DFT results

| Formula | Space group | Method | Result |
|---|---|---|---|
| Rh₂Ga₉ | Pc | r2SCAN | mean Bader charge (Rh) -0.99 e; mean Bader charge (Ga) 0.22 e |
| Ca₂MnPd₉ | P4/mmm | r2SCAN | mean Bader charge (Ca) 1.33 e; mean Bader charge (Mn) 0.99 e; mean Bader charge (Pd) -0.41 e |